DFT results

## GeSbTa (100) surface (P4/nmm), 7.4 Å film
r2SCAN meta-GGA results
surface energy: 1.56 J/m2

## Pt3Ni5GeSi3 (Pm), neutral Pt vacancy (14-fold site), 24-atom cell
HSE06 hybrid DFT results
density of states within about 0.4 eV of the Fermi level: 0.192 states/eV per atom

## Ca₃FeN₃ (001) surface (Cmcm), 12.4 Å film
r2SCAN meta-GGA results
remark: doubtful: it includes the strain energy of another functional's geometry
surface energy: 0.90 J/m2

## AlTi₅Zn₄ (110) surface (P4/mmm), 7.9 Å film
HSE06 hybrid DFT results
remark: doubtful: it includes the strain energy of another functional's geometry
surface energy: 1.74 J/m2